DFT results

Li2 Na1 P2 Y1 [P-3m1]
functional: DFT (PBEsol)
remark: without LO-TO splitting
highest optical phonon frequency at Γ: 448 cm⁻¹